crystal & system & theory & remark & result \\
\hline
thermal ALD cycle TiCl4 → purge → SiH3Cl → purge for Ti5Si3 on the Si/Ti-terminated (0001) surface of Ti5Si3 & doses: 10 Pa for 2 s then 100 Pa for 10 s, with 5 s purges & a mean-field microkinetic model on r2SCAN+rVV10//rev-vdW-DF2 (worse than guessing on published processes) & this model missed its lab check; some by-products' volatility is assumed; no growth of Ti5Si3; that may be false, as this functional puts deposition too far uphill; the outcome rests on a by-product's vapour pressure, which is very unsure & net Si gain per ALD cycle at a substrate temperature of 200 °C 0.00 atoms/nm²; net Ti gain per ALD cycle at a substrate temperature of 200 °C 0.00 atoms/nm² \\
thermal ALD of TiSi2 on Si/Ti-terminated C54-TiSi2(131) (axes a < b < c) from TiCpCl3, then SiCl4, then H2 & doses: 10 Pa for 2 s then 100 Pa for 10 s then 100 Pa for 10 s, with 5 s purges & a mean-field microkinetic model on optB88-vdW//rev-vdW-DF2 (worse than guessing on published processes) & this model missed its lab check; the model has no sink for the precursor's carbon, so any that stays limits growth; some by-products' volatility is assumed; no growth of TiSi2; that may be false, as this functional puts deposition too far uphill & net Si gain per ALD cycle at a substrate temperature of 400 °C -0.15 atoms/nm²; net Ti gain per ALD cycle at a substrate temperature of 400 °C -0.078 atoms/nm² \\